| compound | symmetry | functional | energy of formation [eV per atom] |
|---|---|---|---|
| Ti3NbAl2 | P4/mmm | r2SCAN | -0.30 |